DFT results

r2SCAN run on SiBOxNy glass (Si:B = 62:38, O:N = 63:37) (remark: a learned potential made the glass) finished: static dielectric constant ε_0 = 5.10
r²SCAN+rVV10 run on In0.43Zn0.39Sn0.18O1.395 glass (remark: a learned potential made the glass) finished: mass density = 6.415 g/cm³, modulus of elasticity = 108 GPa, average cation coordination number = 5.14, average bond length = 2.088 angstrom, energy of formation from the elements = -1.70 eV per atom
r²SCAN+rVV10 run on SiCaMgBOxNy glass (Si:Ca:Mg:B = 55:18:18:9, O:N = 70:30) (remark: a learned potential made the glass) finished: average bond length = 1.926 angstrom, energy of formation from the elements = -2.42 eV per atom
r2SCAN run on amorphous Zr67Ta33 oxide (remark: a learned potential made the glass) finished: static dielectric constant ε_0 = 23.0